Task: estimate the r²SCAN+rVV10 result for Hf(SeO4)2 (P-3m1).
Answer: monolayer thickness t (top to bottom atomic plane) 6.87 Å, lattice strain on going from bulk to free-standing monolayer 0.0 %, interlayer d-spacing of the bulk 6.04 Å and closest interlayer contact distance 3.11 Å

Task: estimate the r²SCAN+rVV10 result for the (001) surface of Sr3ScSb3 (P21/c) (ending in Sr over Sb).
Answer: calculated band gap energy at the crystal face 1.36 eV